First-principles data

With rev-vdW-DF2//r²SCAN+rVV10, we obtain for the reaction BH3(g) → BH2* + H* (dissociative adsorption) at the two atoms of one dimer (bare Si and bare Si) on clean Si(001)-2×1, with one Sb atom in the nearest like top site that isn't bonded to the site (2.36 nm² cell) (remark: r2SCAN+rVV10 missed its lab check on barriers) an activation energy from the adsorbed state of 0.06 eV, a transition state energy with respect to the isolated reactants of -1.92 eV and an E_a,rev of 0.05 eV. Calculations on an O atom (bonded to C, and to Hf of the surface; O-C 1.28 Å, O-surface Hf 2.22 Å) of intact adsorbed W(CO)6 on hydroxylated monoclinic HfO2(-111) surface (2.3 terminal OH/nm², 2.3 bridging OH/nm²) (adsorbate coverage of 0.76 per nm²) with HSE06 ΔSCF on r²SCAN+rVV10 geometries (remark: its lab check passed, but had no case like this; a bond of the surface opens) yield an O 1s core-level binding energy (CLBE, from the surface's pre-adsorption vacuum level, aligned to one measured peak) of 536.51 eV and an O 1s CLS relative to the substrate component of 1.32 eV.